First-principles data

Formula; Symmetry; System; Functional; Remark; Result
monoclinic Ti4Si3Ge; P2/m, No. 10; +2% biaxial strain in the (100) plane; PBE; -; "electronic DOS in a window of about ±0.2 eV centered on the Fermi energy 0.531 states/eV per atom; elastic strain energy 8.351 meV/atom; average in-plane stress (tensile positive) 4.250 GPa"
monoclinic Sc4HfGeSi2O14; Cm, No. 8; on the lattice of In4HfGeSi2O14; r2SCAN; doubtful; directionally averaged hole effective mass (harmonic mean) 4.554 m_0
trigonal Sn3SSe2; P-3m1, No. 164; at 3 GPa; MACE-MPA-0 (machine-learned potential); without LO-TO splitting; ω_max(Γ) 208 cm-1
Mg5Cd3S8; Cmm2; -; PET-MAD-S 1.6 (machine-learned potential); without LO-TO splitting; ω_max(Γ) 386 cm-1